Calculated properties

| compound | case | functional | remark | net spin moment (charge state +2) [μB] | length of the O atom's shortest bond, to Ga (charge state +2) [Å] | intrinsic atomic orbital (IAO) charge of the O atom (charge state +2) [e] | largest Hirshfeld spin of one atom, on N (charge state +2) [μB] |
|---|---|---|---|---|---|---|---|
| O interstitial defect near the Al2SiO5–GaN(0001) interface | 1.3 Å into the GaN from interface 2, the N face, (000-1), of GaN against Al2SiO5, bonded to 4 Ga at charge +2, bonded to 3 Ga at charge -2 | DFT-HSE06 | one site in one model; the defect moves or rebonds away from this site; its depth differs with its charge | 2 | 2.019 | -0.70 | 0.95 |